Computed values

ZnO in P63mc, wurtzite structure, in tension along [10-11], other stresses relaxed
functional: DFT-PBEsol
remark: not checked against measurements
engineering tensile strain at the peak stress: 19.3 %

germanium(II) telluride (GeTe) in R3m, rhombohedral, polar rhombohedral structure, in tension along [2-1-10], other stresses relaxed
functional: DFT-r2SCAN
remark: not checked against measurements; in r2SCAN an instability sets in before the peak
engineering tensile strain at the peak stress: 20 %

Ni-Sn compound Ni₃Sn₄ in C2/m, monoclinic, Ni3Sn4-type structure, axes b < c < a, β = 105°, in tension along [001], other stresses relaxed
functional: DFT-PBEsol
remark: not checked against measurements
engineering tensile strain at the peak stress: 10 %

gallium monoarsenide (GaAs) in F-43m, cubic, ordered alloy formed by replacing 1 out of every 8 Ga atoms with C, neutral Ga7CAs8 cell of symmetry F-43m, in tension along [111], other stresses relaxed
functional: RPBE
remark: not checked against measurements; the structure may change to another form before the highest stress; earlier instabilities weren't tested
engineering tensile strain at the peak stress: 18.4 %
change in the ideal tensile strength from the pure host's: -27.7 %

common salt (NaCl) in Fm-3m, cubic, in tension along [100], other stresses relaxed
functional: DFT-PBEsol
remark: not checked against measurements; in r2SCAN an instability sets in before the peak
engineering tensile strain at the peak stress: 15 %

tungsten(IV) sulfide (WS₂) in P6₃/mmc, hexagonal, 2H polytype, in tension along [0001], other stresses relaxed
functional: rev-vdW-DF2
remark: not checked against measurements
engineering tensile strain at the peak stress: 9.4 %

ruthenia (RuO₂) in P4₂/mnm, tetragonal, rutile-type structure, in tension along [110], other stresses relaxed
functional: RPBE
remark: not checked against measurements; in r2SCAN an instability sets in before the peak; the crystal gives way abruptly
engineering tensile strain at the peak stress: 8.8 %